the reaction Mo(NH3)I3* → Mo(NH2)I3* + H* on Mo/N-terminated β-Mo2N(001)
functional: harmonic transition-state theory on r2SCAN+rVV10//rev-vdW-DF2
remark: the same calculation in rev-vdW-DF2 missed its lab check on barriers; may include the slab's own magnetism; close to its periodic image, so may depend on the cell's size; only an estimate, as no saddle converged
log10 of the forward rate constant in s⁻¹ (200 °C): 8.8
log10 of the forward rate constant in s⁻¹ (300 °C): 9.5
log10 of the forward rate constant in s⁻¹ (400 °C): 10.0

AlOs (Pm3̄m, #221), lithium substitutional on aluminum, rich limits set by the pure elements or spontaneous vacancies, ignoring other compounds
functional: RPBE on r2SCAN geometries
remark: not checked against measurements
solution energy (Os-rich, Li from bulk Li): 1.42 eV
solution energy (Al-rich, Li from bulk Li): 2.14 eV

a-In-Ga-O (cation ratio In:Ga = 2:1), In atom (bonded to 5 O; to 4 O without the defect; 3.59 Å from the defect) at an O vacancy holding two H (charge +2; as one H on metal and a hydroxyl; the missing O was bonded to 1 In and 2 Ga; nearest metals Ga at 1.8 Å, Ga at 2.0 Å, In at 2.6 Å, In at 3.3 Å and In at 3.3 Å)
functional: DFT-r2SCAN
remark: such values missed their lab check, which had only other elements; a learned potential made the glass; includes a lasting rearrangement of the glass; the sign means little, as η is near 1
quadrupole coupling C_Q of ¹¹⁵In: -248 MHz
field-gradient asymmetry η: 0.93

dimerized Ge(100) slab (2×1 reconstruction, one terminal H per dimer atom), band of the rock of CH3 bonded to N (mixed with the rock of CH3 bonded to C; the lower in wavenumber of 2 such; 2 modes per cell) at the reacting site after the step Ge-H* + Hf(NEtMe)4 → Ge-NEtMe* + HfH(NEtMe)3, 1.3 nm² cell
functional: r2SCAN+rVV10
remark: not checked against measurements; the product may have lower forms
infrared intensity (per cell, field normal to the surface): 0.7 km/mol

reaction Ru(tmm)* → Ru(CH2C(CH)CH2)* + H* on Al/Ru-terminated RuAl(110), tmm: trimethylenemethane
functional: harmonic transition-state theory on RPBE//rev-vdW-DF2
log10 of the forward rate constant in s⁻¹ (200 °C): 10.7
log10 of the forward rate constant in s⁻¹ (300 °C): 11.1
log10 of the forward rate constant in s⁻¹ (400 °C): 11.5
log10 of the backward rate constant in s⁻¹ (300 °C, per site at unit coverages): 9.1

bare Cu2O(111), surface Cu atom (bonded to O, and to O of the adsorbate; 0.5 Å below the adsorbate-free surface's top heavy atom; one of 2 alike) beside reacted 2,2,6,6-tetramethyl-3,5-heptanedione (enol) (split into C11H19O2 (on Cu) and H (on O)), coverage 0.81 per nm²
functional: PBEsol ΔSCF on r2SCAN+rVV10 geometries
remark: its lab check passed, but had no case like this; another termination may be more stable; the surface is metastable, as it has a lower form; includes a rearrangement of the slab; its calibration, in a metal, may not carry over; other products may be lower; less sure for a transition metal in a compound
core-level Cu 2p3/2 binding energy (from the vacuum level of the adsorbate-free surface, calibrated to one measured line): 937.58 eV

additional Br atom in a-WN, mean over cells, without zero-point energy
functional: PBEsol on rescaled r2SCAN geometries
remark: not checked against measurements; a site's energy may be too low, if the glass itself settled; a most stable site has a host atom moved to another place, and a lower one may have been missed; the glass itself settled at a site, which makes this unsure; a learned potential made the glass
solution energy at the most stable site (per atom, from Br2 gas): 0.23 eV

HfO₂:Ti (Pca2₁, Ti on 12.5% of cation sites), (111) film at 0% biaxial strain, one quasi-random Hf28Ti4O64 cell, uniform polarization reversal with the polar and spacer layers swapping roles
functional: DFT-r2SCAN
remark: not checked against measurements
switching barrier: 34.0 meV per formula unit
energy of the reversed state relative to the start, with the dopants left in place: -0.9 meV per formula unit
spontaneous polarization (half the charge switched along c): 49.8 μC/cm²

clean surface of Al₂O₃ in the amorphous phase, C atom (in C2H5Zn; bonded to 3 H and C) of reacted ZnEt2 (split into C2H5Zn (on O) and C2H5 (on Al)), coverage 0.90 per nm²
functional: HSE06 ΔSCF on r2SCAN+rVV10 geometries
remark: its lab check passed, but had no case like this; one small patch, and a learned potential made the glass; other products may be lower
core-level C 1s binding energy (from the vacuum level of the adsorbate-free surface, calibrated to one measured line): 290.14 eV

intermediate of the OH⁻ anion cleaving the Si-C linkage of Si(CH₃)(OH)₂-CH₃, an OSG low-k cluster model, in water, 3 further explicit waters, etchant at 1 mol/L, associative path; at this point: adduct
functional: ωB97M-V/SMD//B3LYP-D4
Si-C Wiberg bond order (bond to the leaving group): 0.77
intrinsic atomic orbital charge on the central Si: 1.66 e
intrinsic atomic orbital charge on the leaving C: -0.91 e

MgO, complex formed by a gallium substitutional on magnesium and a magnesium-site vacancy, charge 0, spin 1/2, about Cs symmetry, nucleus: O with 6 Mg at 2.08 to 2.14 Å, 2.94 Å from the atom with the most spin, mean of 2 alike
functional: DFT-HSE06
remark: HSE06, which gave the structure, may spread the hole too far
net p spin on the atom (in its PAW sphere): 0.024 electrons

intermediate complex in the ligand exchange YCl₃ + Al(C₂H₅)₃ → Y(C₂H₅)Cl₂ + Al(C₂H₅)₂Cl in the gas phase, singlet, with both the old and the new bonds
functional: ωB97X-D3(BJ)
Y-Cl distance (bond that the reaction breaks): 2.58 Å
Y-Cl Mayer bond order (bond that the reaction breaks): 0.61
Al-C distance (bond that the reaction breaks): 2.09 Å
Al-C Mayer bond order (bond that the reaction breaks): 0.67
Y-C distance (bond that the reaction forms): 2.48 Å
Y-C Mayer bond order (bond that the reaction forms): 0.41

Al₃Ni₂ (P3̄m1, #164), Nb impurity, rich limits set by the pure elements or spontaneous vacancies, ignoring other compounds
functional: RPBE on r2SCAN geometries
remark: the same calculation in r2SCAN missed its lab check; this route is in doubt
equilibrium activation energy of diffusion by Al vacancies, from its most stable site (Ni-rich): 2.28 eV
equilibrium activation energy of diffusion by Al vacancies, from its most stable site (Al-rich): 3.27 eV

zincblende ZnS (F4̄3m, #216), nitrogen substitutional on sulfur, charge -1, Td symmetry
functional: HSE06 at r2SCAN's lattice
mean distance from N to 4 Zn neighbours (for the defect's N, 64-site cell, one k-point): 1.955 Å

regular C-C bond with added S near the SiO₂/4H-SiC interface (polar faces, model 4), 1.1 Å into the 4H-SiC from interface 1, the Si face, (0001), of 4H-SiC against SiO2
functional: DFT-HSE06
remark: one site in one model; the defect moves or rebonds away from this site
net spin moment (charge state +2): 0.00 μB
length of the S atom's shortest bond, to C (charge state +2): 1.728 Å
intrinsic atomic orbital (IAO) charge of the S atom (charge state +2): 0.27 e

zircon-type HfSiO₄, complex formed by a nitrogen substitutional on oxygen and a silicon-on-hafnium antisite, charge 0, spin 1/2, about Cs symmetry, nucleus: O with 1 Si at 1.63 Å and 2 Hf at 2.12 to 2.28 Å, 2.92 Å from the atom with the most spin, mean of 2 alike
functional: DFT-HSE06
principal ¹⁷O hyperfine value (smallest in size): 0.85 MHz
principal ¹⁷O hyperfine value (middle in size): 0.94 MHz
principal ¹⁷O hyperfine value (largest in size): -4.81 MHz
core-polarization part of the isotropic ¹⁷O hyperfine coupling: 1.29 MHz